formula	symmetry	theory	remark	result
CuScCl4	I-4	PET-OMAD-S (machine-learned potential)	-	shear modulus (VRH average) 4.78 GPa; E_VRH 10.97 GPa; elastic stiffness coefficient c11 9.58 GPa; elastic stiffness coefficient c12 0.15 GPa; elastic stiffness coefficient c13 4.46 GPa; elastic stiffness coefficient c33 12.42 GPa
AgHg2GaSe4	I-42m	DFT-PBEsol	-	shear modulus (VRH average) 16.28 GPa; E_VRH 44.49 GPa; elastic stiffness coefficient c11 69.31 GPa; elastic stiffness coefficient c12 49.70 GPa; elastic stiffness coefficient c13 49.11 GPa; elastic stiffness coefficient c33 65.83 GPa
CsYW2O8	P-3m1	PET-MAD-S 1.6 (machine-learned potential)	-	shear modulus (VRH average) 14.11 GPa; E_VRH 35.85 GPa; elastic stiffness coefficient c11 61.36 GPa; elastic stiffness coefficient c12 30.47 GPa; elastic stiffness coefficient c13 13.15 GPa; elastic stiffness coefficient c33 26.75 GPa
CoCuPd8	Cmmm	PET-OMat-S (machine-learned potential)	-	shear modulus (VRH average) 55.10 GPa; E_VRH 148.2 GPa; ν_VRH 0.344; isotropic aggregate VP 4.579 km s⁻¹; speed of sound (shear waves, polycrystal) 2.230 km s⁻¹; ΘD (elastic) 305.2 K
ZnScAlSe3Te	P1	PET-OMAD-S (machine-learned potential)	-	shear modulus (VRH average) 11.66 GPa; E_VRH 31.15 GPa; ν_VRH 0.336; isotropic aggregate VP 3.252 km s⁻¹; speed of sound (shear waves, polycrystal) 1.616 km s⁻¹; ΘD (elastic) 180.7 K
KSrTlCl6	P312	MACE-MPA-0 (machine-learned potential)	-	shear modulus (VRH average) 6.64 GPa; E_VRH 17.67 GPa; elastic stiffness coefficient c11 28.28 GPa; elastic stiffness coefficient c12 14.92 GPa; elastic stiffness coefficient c13 11.26 GPa; elastic stiffness coefficient c33 25.25 GPa
CdSiP2	I-42d	PET-OMAD-S (machine-learned potential)	-	shear modulus (VRH average) 37.84 GPa; E_VRH 98.29 GPa; elastic stiffness coefficient c11 120.5 GPa; elastic stiffness coefficient c12 64.46 GPa; elastic stiffness coefficient c13 64.90 GPa; elastic stiffness coefficient c33 104.5 GPa
PbB2SnO6	R-3	MACE-MPA-0 (machine-learned potential)	-	shear modulus (VRH average) 46.38 GPa; E_VRH 121.9 GPa; elastic stiffness coefficient c11 221.8 GPa; elastic stiffness coefficient c12 79.17 GPa; elastic stiffness coefficient c13 79.84 GPa; elastic stiffness coefficient c33 115.6 GPa
CaBi2ZrO6	R3	MACE-MPA-0 (machine-learned potential)	-	shear modulus (VRH average) 29.52 GPa; E_VRH 78.01 GPa; elastic stiffness coefficient c11 142.2 GPa; elastic stiffness coefficient c12 83.52 GPa; elastic stiffness coefficient c13 35.08 GPa; elastic stiffness coefficient c33 96.25 GPa
Lu6Pb3O2	I4/mmm	MACE-MPA-0 (machine-learned potential)	-	shear modulus (VRH average) 30.02 GPa; E_VRH 76.83 GPa; elastic stiffness coefficient c11 95.55 GPa; elastic stiffness coefficient c12 55.91 GPa; elastic stiffness coefficient c13 25.87 GPa; elastic stiffness coefficient c33 116.4 GPa
AgZn2AlS2O2	Fmm2	DFT-PBEsol	-	shear modulus (VRH average) 24.67 GPa; E_VRH 68.01 GPa; highest zone-center phonon frequency of the computed cell 696.7 cm-1; energy of mixing ΔE_mix (reference states: AgZn2AlS4 and AgZn2AlO4, both in space group I-42m) 57.98 meV/atom; ν_VRH 0.378; isotropic aggregate VP 5.120 km s⁻¹
ordered CuGa2AsSe0.5S1.5	C2	DFT-PBEsol	-	shear modulus (VRH average) 36.90 GPa; E_VRH 95.39 GPa; highest zone-center phonon frequency of the computed cell 335.9 cm-1; energy of mixing ΔE_mix (reference states: CuGa2AsSe2 and CuGa2AsS2, both in space group I-4m2) 0.583 meV/atom; ν_VRH 0.293; isotropic aggregate VP 5.019 km s⁻¹
ZrTiCSe	R3m	PET-OMat-S (machine-learned potential)	-	shear modulus (VRH average) 110.7 GPa; E_VRH 267.8 GPa; elastic stiffness coefficient c11 279.6 GPa; elastic stiffness coefficient c12 78.80 GPa; elastic stiffness coefficient c13 88.36 GPa; elastic stiffness coefficient c33 319.6 GPa
HfZrTaNb5S12	P1	DFT-PBEsol	-	shear modulus (VRH average) 45.01 GPa; E_VRH 110.2 GPa; highest zone-center phonon frequency of the computed cell 425.0 cm-1; energy of mixing ΔE_mix (reference states: Zr2TaNb5S12 and Hf2TaNb5S12, both in space group P1) 0.122 meV/atom; ν_VRH 0.224; isotropic aggregate VP 4.888 km s⁻¹
RbK2ReO4	I-4	SevenNet-0 (machine-learned potential)	-	shear modulus (VRH average) 9.60 GPa; E_VRH 26.22 GPa; elastic stiffness coefficient c11 68.27 GPa; elastic stiffness coefficient c12 32.04 GPa; elastic stiffness coefficient c13 26.78 GPa; elastic stiffness coefficient c33 27.76 GPa
ZnTiF6 (zinc fluorotitanate)	Fm-3m	PBEsol+U	-	shear modulus (VRH average) 37.55 GPa; E_VRH 100.7 GPa; elastic stiffness coefficient c11 235.1 GPa; elastic stiffness coefficient c12 40.08 GPa; elastic stiffness coefficient c44 17.26 GPa
Lu2NSeF	C2/m	PET-MAD-S 1.6 (machine-learned potential)	-	shear modulus (VRH average) 43.94 GPa; E_VRH 111.2 GPa; highest zone-center phonon frequency of the computed cell 642.1 cm-1; ν_VRH 0.266; isotropic aggregate VP 3.952 km s⁻¹; speed of sound (shear waves, polycrystal) 2.233 km s⁻¹
DyFe2O6	P-31m	CHGNet 0.3.0 (machine-learned potential)	-	shear modulus (VRH average) 24.25 GPa; E_VRH 67.94 GPa; elastic stiffness coefficient c11 154.8 GPa; elastic stiffness coefficient c12 110.3 GPa; elastic stiffness coefficient c13 87.95 GPa; elastic stiffness coefficient c33 148.5 GPa
BaNi3Zn2	P6/mmm	MACE-MPA-0 (machine-learned potential)	-	shear modulus (VRH average) 31.03 GPa; E_VRH 81.18 GPa; elastic stiffness coefficient c11 103.7 GPa; elastic stiffness coefficient c12 49.31 GPa; elastic stiffness coefficient c13 49.58 GPa; elastic stiffness coefficient c33 134.4 GPa
MgCd5HfO8	Immm	MACE-MPA-0 (machine-learned potential)	-	shear modulus (VRH average) 41.50 GPa; E_VRH 110.4 GPa; highest zone-center phonon frequency of the computed cell 582.0 cm-1; energy of mixing ΔE_mix (reference states: Mg6HfO8 and Cd6HfO8, both in space group Fm-3m) 19.46 meV/atom; ν_VRH 0.330; isotropic aggregate VP 4.787 km s⁻¹
Ta2Mo3Ni	R-3m	EAM (force field)	doubtful: it relaxed to a cell whose proportions differ from the given one's by over 8%	shear modulus (VRH average) 69.63 GPa; E_VRH 186.3 GPa; elastic stiffness coefficient c11 283.1 GPa; elastic stiffness coefficient c12 136.4 GPa; elastic stiffness coefficient c13 149.7 GPa; elastic stiffness coefficient c33 287.0 GPa
ordered Ga0.625In0.375Sb	P3m1	DFT-PBEsol	-	shear modulus (VRH average) 24.28 GPa; E_VRH 62.16 GPa; elastic stiffness coefficient c11 80.73 GPa; elastic stiffness coefficient c12 33.17 GPa; elastic stiffness coefficient c13 23.98 GPa; elastic stiffness coefficient c33 100.3 GPa
CaN2Cl2	C2/m	vdW-DF3-opt2	-	shear modulus (VRH average) 5.92 GPa; E_VRH 14.98 GPa; ν_VRH 0.265
HfMn2Pt9	P-3m1	PET-OMat-S (machine-learned potential)	-	shear modulus (VRH average) 74.94 GPa; E_VRH 200.5 GPa; elastic stiffness coefficient c11 321.2 GPa; elastic stiffness coefficient c12 155.8 GPa; elastic stiffness coefficient c13 140.5 GPa; elastic stiffness coefficient c33 337.7 GPa
ordered Cd0.8Zn0.2S0.4Te0.6	R3m	Stillinger-Weber (force field)	-	shear modulus (VRH average) 24.48 GPa; E_VRH 62.99 GPa; elastic stiffness coefficient c11 81.23 GPa; elastic stiffness coefficient c12 31.93 GPa; elastic stiffness coefficient c13 31.36 GPa; elastic stiffness coefficient c33 91.37 GPa
Ba2TiTaO6	Fm-3m	SevenNet-0 (machine-learned potential)	-	shear modulus (VRH average) 79.65 GPa; E_VRH 203.8 GPa; elastic stiffness coefficient c11 251.1 GPa; elastic stiffness coefficient c12 105.2 GPa; elastic stiffness coefficient c44 84.47 GPa; ν_VRH 0.279
half-Heusler VFeSb	-	PET-OMat-S (machine-learned potential)	-	shear modulus (VRH average) 61.01 GPa; E_VRH 161.2 GPa; elastic stiffness coefficient c11 280.7 GPa; elastic stiffness coefficient c12 84.89 GPa; elastic stiffness coefficient c44 44.02 GPa; ν_VRH 0.321
BAl2P2As	P3m1	PET-MAD-S 1.6+D3(BJ) (machine-learned potential)	-	shear modulus (VRH average) 57.60 GPa; E_VRH 143.0 GPa; elastic stiffness coefficient c11 161.9 GPa; elastic stiffness coefficient c12 49.94 GPa; elastic stiffness coefficient c13 46.81 GPa; elastic stiffness coefficient c33 226.3 GPa
BaSrZn2	P4/mmm	PET-MAD-S 1.6 (machine-learned potential)	-	shear modulus (VRH average) 17.30 GPa; E_VRH 42.62 GPa; elastic stiffness coefficient c11 44.55 GPa; elastic stiffness coefficient c12 14.54 GPa; elastic stiffness coefficient c13 18.96 GPa; elastic stiffness coefficient c33 44.75 GPa
BaMgLa2O5	Immm	MACE-MPA-0 (machine-learned potential)	-	shear modulus (VRH average) 51.37 GPa; E_VRH 133.5 GPa; ν_VRH 0.299; isotropic aggregate VP 5.441 km s⁻¹; speed of sound (shear waves, polycrystal) 2.913 km s⁻¹; ΘD (elastic) 385.8 K
Sc2IrCu	Fm-3m	PET-OMAD-S (machine-learned potential)	-	shear modulus (VRH average) 48.19 GPa; E_VRH 128.6 GPa; elastic stiffness coefficient c11 170.2 GPa; elastic stiffness coefficient c12 108.7 GPa; elastic stiffness coefficient c44 65.12 GPa; ν_VRH 0.334
NaAlS2	P-3m1	WC	-	shear modulus (VRH average) 39.43 GPa; E_VRH 97.51 GPa; elastic stiffness coefficient c11 139.7 GPa; elastic stiffness coefficient c12 42.02 GPa; elastic stiffness coefficient c13 20.71 GPa